## NF₃ adsorbed on GaN(0001) with OH on 3/4 of the top Ga atoms and H₂O on the remaining 1/4, coverage 0.95 per nm², reacted: split into NOF (with O from the surface, unbound) and 2 × F (on Ga), 2 F-N bonds opened
ωB97M-V//r2SCAN+rVV10 results
remark: not checked against measurements; the slab has an unscreened polarization field; the surface is metastable, as it has a lower form; other products may be lower
reactive adsorption energy relative to the gas-phase molecule (negative = exothermic): -4.02 eV